Computed values

AuCrO2 in #12 was studied in rSCAN, where its total magnetic moment per atom equals 0.0 μB per atom. Within DFT-r2SCAN, a sheet of C (-1.2% biaxial strain in its plane) is found to have a strain energy of 10.65 meV/atom and a mean in-plane stress (σ_xx + σ_yy)/2 (negative in compression) of -5.468 N/m. Ba2ZrPbO6 in #225 ((111) plane strained biaxially by +1.5%) was studied in r2SCAN+rVV10, where its electron effective mass equals 0.37 m_e. Within PET-MAD-S 1.6 (machine-learned potential), NiAl2 in #71 (remark: doubtful: it relaxed to a cell whose proportions differ from the given one's by over 8%) is found to have a volume per atom of 13 Å³ per atom.